{"compound": "olivine-type Ca2GeO4", "system": "interstitial Cu atom", "method": "the study of a defect (r2SCAN, against HSE06's band edges)", "formation energy of the defect with the Fermi level at mid-gap, under growth conditions that favour it [eV]": 1.72, "formation energy of interstitial Cu at mid-gap, referenced to elemental Cu [eV]": 1.72}
{"compound": "Ti3Hf2C4", "space_group": "C2/m, No. 12", "method": "r²SCAN", "D_calc [g/cm3]": 8.16, "E_compound − E_competing phases [meV/atom]": 66, "E_coh [eV atom⁻¹]": 7.29, "total DOS at the Fermi energy [per eV per atom]": 0.25}
{"compound": "Mg2CaAs2", "space_group": "P-3m1, No. 164", "method": "r2SCAN+rVV10", "hydrogenic donor binding energy [meV]": 50.6, "donor Bohr radius [Å]": 9.6, "static permittivity εs in the screened Coulomb potential of a point charge": 13.7}
{"compound": "AlIn15Te8Se16", "space_group": "Cm, No. 8", "method": "HSEsol", "calculated electronic band gap [eV]": 2.20}